Computed values

Compound	Symmetry	Case	Functional	Remark	Result	experiment
Sc2La2Ge2N	I4/mmm	-	DFT-r2SCAN	-	net moment 0.00 μB/atom	-
Ga5Yb3O12	Ia-3d	at 600 kelvin	DFT-r2SCAN	-	frequency below which heat is carried (50%) 45 cm-1; frequency below which heat is carried (90%) 92 cm-1	-
AlAuFe2	I4/mmm	-	DFT-r2SCAN	-	field gradient Vzz (Au) -23.0 ×10²¹ V/m²; field gradient's asymmetry (Au) 0.00; quadrupole coupling size (Au) 304 MHz; highest NQR line (Au) 152 MHz	-
fergusonite lanthanum niobate	C2/c	lanthanum vacancy (V_La)	r2SCAN with HSE06 band edges	-	transition level above valence band (+3/+2) 0.80 eV; transition level below conduction band (+3/+2) 4.56 eV	-
HfCu2Te3	C2/m	-	GW (G0W0@HSE06)	-	calculated least direct gap 0.92 eV; calculated band gap with spin-orbit coupling 0.64 eV; calculated least direct gap with spin-orbit coupling 0.84 eV	-
Al3CuNi12	P4/mmm	-	r2SCAN + spin-orbit coupling	-	magnetic anisotropy constant 0.0074 MJ/m³; magnetic anisotropy energy 0.0007 meV per magnetic atom	-
chalcopyrite copper gallium telluride	-	geometry: r2SCAN-rVV10	G0W0@r2SCAN, plus r2SCAN's shift by spin-orbit coupling	-	calculated least direct gap 1.23 eV	band gap 1.24 eV (chalcopyrite, direct)
SiGe (110) (F-43m) on top of GaP (110) (F-43m)	-	-	r2SCAN+rVV10	-	interface dipole 0.09 eV	-
Au2Mg	Cmcm	-	DFT-r2SCAN	-	quadrupole coupling size (Au) 137 MHz; highest NQR line (Au) 68.8 MHz	-
Zr3IrC	Cmcm	193Ir Mössbauer spectrum	DFT-r2SCAN	-	quadrupole splitting (Ir) 4.62 mm/s; field gradient Vzz (Ir) 28.6 ×10²¹ V/m²; field gradient's asymmetry (Ir) 0.54	-
Fe2ThGe2	I4/mmm	-	DFT-r2SCAN	With all its spins parallel, the crystal lies 11 meV per spin above this order in r2SCAN, which is far less than in the model. So its spins don't follow the model, and none of these values can be relied on	Curie Weiss temperature -153 K	-
rhombohedral lanthanum aluminate	-	calcium–strontium defect pair (Ca_La–Sr_La)	DFT-HSE06	the host may rearrange around Ca_La–Sr_La(+1); a lower state of Ca_La–Sr_La(+1) may be missing; the host may rearrange around Ca_La–Sr_La(0)	transition level above valence band (+1/0) 0.15 eV; transition level below conduction band (+1/0) 5.31 eV	-